Calculated properties

Q: What does DFT-r2SCAN give for an O atom (bonded to 3 In and 1 Zn; 2.94 Å from the defect) at interstitial H (charge +1; as a hydroxyl; nearest metals In at 2.6 Å, Ga at 2.6 Å, In at 2.7 Å, Ga at 2.8 Å and In at 2.8 Å) in amorphous phase of In-Ga-Zn-O with 2:1:1 cation stoichiometry (remark: not checked against measurements; a learned potential made the glass; without the cell's charged background, about 0.2 eV higher per unit of positive charge; with the core hole its sign may differ)?
A: The O 1s XPS binding energy shift (initial-state approximation) referenced to the mean of all O sites in the defect-free film is -0.06 eV and the ΔE_B(O 1s, initial state) with respect to the same site in the defect-free cell is 0.13 eV.

Q: What does DLPNO-CCSD(T)/CBS//B3LYP-D4 plus ωB97M-V/SMD solvation give for the aqueous reaction SiF3(NHSiH3) + H2SO4 → SiH3(NH2) + SiF3(OS(O)2(OH)) (undissociated molecules at 1 mol/L in pure water, no explicit solvent) (remark: checked against only a few measurements)?
A: The Gibbs free energy change for the reaction at 25 °C is 17.5 kJ mol⁻¹.

Q: What does DFT-r2SCAN give for a Zn atom (bonded to 4 O; 2.44 Å from the defect) at interstitial H (charge +1; as a hydroxyl; nearest metals Zn at 2.3 Å, Zn at 2.4 Å, Zn at 2.4 Å, In at 2.5 Å and Ga at 3.0 Å) in amorphous phase of In-Ga-Zn-O with 4:2:3 cation stoichiometry (remark: not checked against measurements; a learned potential made the glass; without the cell's charged background, about 0.2 eV higher per unit of positive charge; with the core hole its sign may differ)?
A: The Zn 1s XPS binding energy shift (initial-state approximation) referenced to the mean of all Zn sites in the defect-free film is 0.44 eV and the ΔE_B(Zn 1s, initial state) with respect to the same site in the defect-free cell is 0.16 eV.

Q: What does rev-vdW-DF2 give for N(CH3)2 adsorbed on Al/Ni-terminated NiAl(110) (remark: this method missed its lab check)?
A: The formation energy relative to CH4(g), NH3(g) and H2(g) is 1.47 eV.

Task: estimate the HSE06 on r²SCAN geometries result for an O atom (bonded to 2 In and 1 Ga at 1.90 to 2.10 Å) in a-In-Ga-O (cation ratio In:Ga = 1:1) (pristine, quenched model 1) (remark: such values missed their lab check; a learned potential made the glass).
Answer: oxygen-17 quadrupolar coupling C_Q 5.47 MHz

Q: What does r²SCAN-D4//ωB97X-D3(BJ) give for the reaction AsH(OH)(g) + e⁻ → As(OH)(g) + H⁻(g) (remark: not checked against measurements)?
A: The thermodynamic threshold energy at 0 K is 2.13 eV.

Q: What does DFT-HSE06 give for Zn-site Li (LiZn) in indium gallium zinc oxide (ZnInGaO4) (space group R3m, rhombohedral) (remark: this charge state isn't settled)?
A: The minimum Li–O interatomic distance in charge state +2 is 1.87 angstrom, the distance of the Li atom from the lattice site, charge +2 is 0.51 angstrom, the minimum Li–O interatomic distance in charge state -1 is 1.99 angstrom and the distance of the Li atom from the lattice site, charge -1 is 0.01 angstrom.

Q: What does LAK + Boltzmann transport with a constant mean free path give for Ca2Cu2Ga (space group Immm) (r2SCAN structure, axes a < b < c) (remark: not checked against measurements)?
A: The three-axis-averaged transverse orbital Δρ/ρ(0) at Bℓ = 100 T nm (ℓ the mean free path) is 1.7 %, the three-axis-averaged transverse orbital Δρ/ρ(0) at Bℓ = 1000 T nm (ℓ the mean free path) is 51 %, the longitudinal orbital MR (three-axis average, field × mean free path = 100 T nm) is 0.83 % and the longitudinal orbital MR (three-axis average, field × mean free path = 1000 T nm) is 18 %.

Task: estimate the r²SCAN+rVV10 result for the reaction B(CH3)3(g) → B(CH3)2* + CH3* (dissociative adsorption) at the two atoms of one dimer (bare Si and bare Si) on otherwise H-terminated Si(001)-(2×1) (lateral cell size 2.36 nm²).
Answer: outward dipole change Δμ per cell (TS − initial surface) -0.05 e Å, Hirshfeld atomic charge q of the B reaction center at the transition state 0.02 e, Hirshfeld atomic charge q of the C reaction center at the transition state -0.14 e and change in the cell's outward dipole (with the products adsorbed, from the surface before the step) 0.35 e Å

Q: What does HISS give for V_O–H complex near the a-Al2O3/a-InGaZnO4 interface (1.6 Å into the a-InGaZnO4 from interface 2) (remark: one site in one model; shallow levels aren't counted; the passivant doesn't stay bonded at the defect; includes a wider rearrangement of the stack; its depth differs with its charge)?
A: The equilibrium charge state for E_F = E_VBM of a-InGaZnO4 is 3 e and the defect charge state with the Fermi level at the conduction band edge of amorphous InGaZnO4 is 1 e.

Task: estimate the r²SCAN+rVV10 result for the reaction aniline → NHPh* + H* (by N-H scission, on the surface's metal atoms) on Ru(0001) with O adatoms occupying 25% of the hcp hollow sites in a (2×2) array (slab cell with a surface area of 1.01 nm²) (remark: not checked against measurements).
Answer: ΔE_r for forming the adsorbed products from the non-interacting reactants -1.06 eV

Task: estimate the harmonic transition-state theory on rev-vdW-DF2 result for CNC(CH3)NC(ads) → CNC(CH2)NC(ads) + H(ads) on the Co(0001) surface (remark: this method missed its lab check on barriers).
Answer: log10(k_1/s⁻¹), forward step, T = 200 °C -1.5, log10(k_1/s⁻¹), forward step, T = 300 °C 0.8, log10(k_1/s⁻¹), forward step, T = 400 °C 2.4 and log10 of the backward rate constant in site⁻¹ s⁻¹ at 300 °C and unit coverages 5.6

Task: estimate the scalar-relativistic Hartree-Fock result for the Sr + Au system (two neutral atoms in free space) (lowest electronic state found, head-on collision, vs. center-of-mass energy) (remark: not checked against measurements).
Answer: minimum approach distance at an energy of 1000 eV 0.719 angstrom and minimum approach distance at an energy of 3000 eV 0.524 angstrom

Q: What does r²SCAN-D4//ωB97X-D3(BJ) give for the gas-phase DEA reaction SbHCl + e⁻ → SbH⁻ + Cl (remark: not checked against measurements)?
A: The thermodynamic threshold energy at 0 K is 1.95 eV.

Q: What does scalar-relativistic CCSD(T) give for the Ne + Si system (two neutral atoms in free space) (lowest state found, E(AB) − E(A) − E(B)) (remark: not checked against measurements)?
A: The interaction energy at a separation of 0.8 Å is 86.20 eV, the interaction energy at a separation of 0.9 Å is 50.53 eV, the interaction energy at a separation of 1 Å is 30.29 eV, the interaction energy at a separation of 1.1 Å is 18.64 eV, the interaction energy at a separation of 1.2 Å is 11.82 eV and the interaction energy at a separation of 1.3 Å is 7.732 eV.

Q: What does a collision-limit estimate on r²SCAN-D4//PBE0-D3(BJ) give for the gas-phase reaction Sr(OH)2 → Sr(OH) + OH (remark: not checked against measurements)?
A: The log10 of the upper limit to the high-pressure-limit rate constant (s⁻¹) at 200 °C is -30.0, the log10 of the upper limit to the high-pressure-limit rate constant (s⁻¹) at 300 °C is -21.8 and the log10 of the upper limit to the high-pressure-limit rate constant (s⁻¹) at 400 °C is -16.1.